Crystal; Case; Theory; Remark; Result
initially bare Si0.5Ge0.5(100), with buckled dimers (p(2×2)), after adsorbing 1.6 O per nm²; 1.23 nm² cell; r2SCAN+rVV10; "a rebuilt layer, which a real surface needn't reach; one random arrangement of the alloy"; "mean Bader atomic charge q_B of added O bonded to 3 neighboring Si, one or more of them over 0.6 Å higher than the O -1.75 e; mean oxygen–silicon bond length for added oxygen that is 3-fold coordinated by silicon and sits over 0.6 Å below at least one of those atoms 1.786 Å"
SiH₃SiH₂ on Si-terminated tetragonal WSi₂(112) in the presence of preadsorbed chlorine (8.0 × 10¹⁴ atoms/cm²); surface cell area 1.24 nm²; rev-vdW-DF2; "the surface itself rearranges; the layer rearranges into a higher form than its reference, and a lower one may exist; the layer has a lower arrangement that the search missed; may include a further rebuilding of the surface"; "shortest bond from adsorbate Si to surface Si 2.37 Å; longest Si-H bond length in the adsorbate 1.50 Å; intra-adsorbate Si–Si bond length 2.36 Å"